Tl3MnCr3Se8 [R-3m] was studied in r2SCAN, where its average volume of thallium atoms by Bader partitioning equals 29.8 Å^3, its average volume of manganese atoms by Bader partitioning equals 10.9 Å^3, its average volume of chromium atoms by Bader partitioning equals 10.8 Å^3 and its average volume of selenium atoms by Bader partitioning equals 28.8 Å^3. Within r2SCAN, triclinic BaAu6Al2Sn2 [P-1, No. 2] is found to have an average volume of barium atoms by Bader partitioning of 27.8 Å^3, an average volume of gold atoms by Bader partitioning of 27.9 Å^3, an average volume of aluminum atoms by Bader partitioning of 7.5 Å^3 and an average volume of tin atoms by Bader partitioning of 24.8 Å^3. monoclinic Ti3InN [C2/m, No. 12] was studied in r2SCAN, where its average volume of titanium atoms by Bader partitioning equals 12.7 Å^3, its average volume of indium atoms by Bader partitioning equals 25.2 Å^3 and its average volume of nitrogen atoms by Bader partitioning equals 11.7 Å^3. Within r²SCAN+U, tetragonal CuPtTaO6 [P4_2nm, No. 102] is found to have an average volume of copper atoms by Bader partitioning of 8.3 Å^3, an average volume of platinum atoms by Bader partitioning of 11.9 Å^3, an average volume of tantalum atoms by Bader partitioning of 9.0 Å^3 and an average volume of oxygen atoms by Bader partitioning of 11.5 Å^3. monoclinic C6H8N2O2 [P2_1/c, No. 14] was studied in r²SCAN+rVV10, where its average volume of carbon atoms by Bader partitioning equals 9.0 Å^3, its average volume of hydrogen atoms by Bader partitioning equals 5.7 Å^3, its average volume of oxygen atoms by Bader partitioning equals 16.0 Å^3 and its average volume of nitrogen atoms by Bader partitioning equals 9.1 Å^3. Within r2SCAN, Ca2Cu3Zn2 [C2/m] is found to have an average volume of calcium atoms by Bader partitioning of 15.1 Å^3, an average volume of copper atoms by Bader partitioning of 20.4 Å^3 and an average volume of zinc atoms by Bader partitioning of 19.6 Å^3. trigonal LiGaSiF6 [P312, No. 149] was studied in r2SCAN, where its average volume of lithium atoms by Bader partitioning equals 2.9 Å^3, its average volume of gallium atoms by Bader partitioning equals 24.2 Å^3, its average volume of silicon atoms by Bader partitioning equals 2.3 Å^3 and its average volume of fluorine atoms by Bader partitioning equals 14.7 Å^3. orthorhombic K2LiP [Cmcm, No. 63] was studied in r²SCAN+rVV10, where its average volume of potassium atoms by Bader partitioning equals 24.0 Å^3, its average volume of lithium atoms by Bader partitioning equals 4.6 Å^3 and its average volume of phosphorus atoms by Bader partitioning equals 59.3 Å^3. tetragonal BaSr2Ga2 [P4/mbm, No. 127] was studied in r2SCAN, where its average volume of barium atoms by Bader partitioning equals 43.0 Å^3, its average volume of strontium atoms by Bader partitioning equals 24.8 Å^3 and its average volume of gallium atoms by Bader partitioning equals 43.7 Å^3. hexagonal Hf3Zr3AlBi2 [P-62m, No. 189] was studied in r2SCAN, where its average volume of hafnium atoms by Bader partitioning equals 19.5 Å^3, its average volume of zirconium atoms by Bader partitioning equals 19.1 Å^3, its average volume of aluminum atoms by Bader partitioning equals 21.9 Å^3 and its average volume of bismuth atoms by Bader partitioning equals 33.1 Å^3. Within r2SCAN, TiV2Pt [P42/mmc] is found to have an average volume of titanium atoms by Bader partitioning of 10.4 Å^3, an average volume of vanadium atoms by Bader partitioning of 11.6 Å^3 and an average volume of platinum atoms by Bader partitioning of 24.0 Å^3. triclinic Ti4Ta2Nb2Mo [P-1, No. 2] was studied in r2SCAN, where its average volume of titanium atoms by Bader partitioning equals 12.4 Å^3, its average volume of tantalum atoms by Bader partitioning equals 21.1 Å^3, its average volume of niobium atoms by Bader partitioning equals 20.8 Å^3 and its average volume of molybdenum atoms by Bader partitioning equals 22.1 Å^3. Within r2SCAN, orthorhombic Ti2Ni3Al [Cmmm, No. 65] is found to have an average volume of titanium atoms by Bader partitioning of 9.5 Å^3, an average volume of nickel atoms by Bader partitioning of 16.6 Å^3 and an average volume of aluminum atoms by Bader partitioning of 8.8 Å^3. Within r2SCAN, Ti2Cr4Ge3C3 [C2/c] is found to have an average volume of titanium atoms by Bader partitioning of 8.9 Å^3, an average volume of chromium atoms by Bader partitioning of 9.4 Å^3, an average volume of germanium atoms by Bader partitioning of 18.6 Å^3 and an average volume of carbon atoms by Bader partitioning of 11.0 Å^3. Within r²SCAN+U, orthorhombic PbCdCoO4 [Imma, No. 74] is found to have an average volume of lead atoms by Bader partitioning of 13.9 Å^3, an average volume of cadmium atoms by Bader partitioning of 17.6 Å^3, an average volume of cobalt atoms by Bader partitioning of 9.5 Å^3 and an average volume of oxygen atoms by Bader partitioning of 13.4 Å^3. Ca2OClF [C2/m] was studied in r2SCAN, where its average volume of calcium atoms by Bader partitioning equals 13.0 Å^3, its average volume of oxygen atoms by Bader partitioning equals 19.1 Å^3, its average volume of chlorine atoms by Bader partitioning equals 32.9 Å^3 and its average volume of fluorine atoms by Bader partitioning equals 15.0 Å^3. Within r²SCAN+rVV10, BiSbTe3 [R3m] is found to have an average volume of bismuth atoms by Bader partitioning of 27.1 Å^3, an average volume of antimony atoms by Bader partitioning of 25.9 Å^3 and an average volume of tellurium atoms by Bader partitioning of 38.9 Å^3. Within r²SCAN+rVV10, Rb3CmAt6 [C2] is found to have an average volume of rubidium atoms by Bader partitioning of 30.9 Å^3, a ⟨V_Bader⟩(Cm) of 22.8 Å^3 and an average volume of astatine atoms by Bader partitioning of 63.8 Å^3. Within r2SCAN, MgRu2Ga2 [P4/mbm] is found to have an average volume of magnesium atoms by Bader partitioning of 6.1 Å^3, an average volume of ruthenium atoms by Bader partitioning of 20.3 Å^3 and an average volume of gallium atoms by Bader partitioning of 14.1 Å^3. Within r²SCAN+U, monoclinic CaBiCrO5 [P2_1/c, No. 14] is found to have an average volume of calcium atoms by Bader partitioning of 12.4 Å^3, an average volume of bismuth atoms by Bader partitioning of 21.3 Å^3, an average volume of chromium atoms by Bader partitioning of 7.8 Å^3 and an average volume of oxygen atoms by Bader partitioning of 17.1 Å^3. Within r2SCAN, MgS2 [Pa-3] is found to have an average volume of magnesium atoms by Bader partitioning of 5.7 Å^3 and an average volume of sulfur atoms by Bader partitioning of 25.6 Å^3. Within r²SCAN+U+rVV10, α-VO(HPO4)·2H2O is found to have an average volume of vanadium atoms by Bader partitioning of 7.1 Å^3, an average volume of hydrogen atoms by Bader partitioning of 1.7 Å^3, an average volume of phosphorus atoms by Bader partitioning of 2.8 Å^3 and an average volume of oxygen atoms by Bader partitioning of 15.3 Å^3. Within r²SCAN+rVV10, Cs4BeBi2 [R-3m] is found to have an average volume of cesium atoms by Bader partitioning of 45.1 Å^3, an average volume of beryllium atoms by Bader partitioning of 7.5 Å^3 and an average volume of bismuth atoms by Bader partitioning of 74.2 Å^3. Within r²SCAN+rVV10, CaCd2Cl6 [R3] is found to have an average volume of calcium atoms by Bader partitioning of 13.2 Å^3, an average volume of cadmium atoms by Bader partitioning of 15.9 Å^3 and an average volume of chlorine atoms by Bader partitioning of 31.0 Å^3. Within r²SCAN+U, monoclinic Bi2NiMnO6 [P2_1/c, No. 14] is found to have an average volume of bismuth atoms by Bader partitioning of 16.2 Å^3, an average volume of nickel atoms by Bader partitioning of 8.5 Å^3, an average volume of manganese atoms by Bader partitioning of 6.7 Å^3 and an average volume of oxygen atoms by Bader partitioning of 11.4 Å^3. Within r2SCAN, monoclinic Sc2TaWC4 [P2/m, No. 10] is found to have an average volume of scandium atoms by Bader partitioning of 8.8 Å^3, an average volume of tantalum atoms by Bader partitioning of 10.7 Å^3, an average volume of tungsten atoms by Bader partitioning of 11.5 Å^3 and an average volume of carbon atoms by Bader partitioning of 12.8 Å^3. rhombohedral RbErO2 [R-3m, No. 166] was studied in r2SCAN, where its average volume of rubidium atoms by Bader partitioning equals 22.4 Å^3, its average volume of erbium atoms by Bader partitioning equals 13.1 Å^3 and its average volume of oxygen atoms by Bader partitioning equals 15.4 Å^3. orthorhombic TiIrAu [Cmcm, No. 63] was studied in r2SCAN, where its average volume of titanium atoms by Bader partitioning equals 9.3 Å^3, its average volume of iridium atoms by Bader partitioning equals 19.7 Å^3 and its average volume of gold atoms by Bader partitioning equals 18.3 Å^3. monoclinic Mg2InBi2 [P2_1/m, No. 11] was studied in r²SCAN+rVV10, where its average volume of magnesium atoms by Bader partitioning equals 7.9 Å^3, its average volume of indium atoms by Bader partitioning equals 28.8 Å^3 and its average volume of bismuth atoms by Bader partitioning equals 46.9 Å^3. rhombohedral Pd2PtAu2 [R-3m, No. 166] was studied in r2SCAN, where its average volume of palladium atoms by Bader partitioning equals 14.9 Å^3, its average volume of platinum atoms by Bader partitioning equals 16.4 Å^3 and its average volume of gold atoms by Bader partitioning equals 17.0 Å^3. monoclinic K2MgSnBr6 [P2_1/c, No. 14] was studied in r²SCAN+rVV10, where its average volume of potassium atoms by Bader partitioning equals 21.6 Å^3, its average volume of magnesium atoms by Bader partitioning equals 6.0 Å^3, its average volume of tin atoms by Bader partitioning equals 23.1 Å^3 and its average volume of bromine atoms by Bader partitioning equals 39.7 Å^3. Within r²SCAN+rVV10, RbLu5Te8 [C2/m] is found to have an average volume of rubidium atoms by Bader partitioning of 33.6 Å^3, an average volume of lutetium atoms by Bader partitioning of 15.7 Å^3 and an average volume of tellurium atoms by Bader partitioning of 45.9 Å^3.